A sulfur vacancy (VS) in AsCoS (space group Pmn2_1) was studied in r2SCAN with HSE06 band edges, where its transition level above valence band (0/-1) equals 0.24 eV and its transition level below conduction band (0/-1) equals 0.58 eV.
A carbon-for-oxygen substitution (CO) in Be3O4Sr (space group P-62c) (2d position, fractional coordinates 2/3, 1/3, 0.25) was studied in r2SCAN with HSE06 band edges (remark: further charges may be stable), where its transition level above valence band (+4/+3) equals 0.99 eV, its transition level below conduction band (+4/+3) equals 4.73 eV, its transition level above valence band (+3/+2) equals 1.65 eV, its transition level below conduction band (+3/+2) equals 4.07 eV, its transition level above valence band (+2/+1) equals 1.89 eV and its transition level below conduction band (+2/+1) equals 3.83 eV.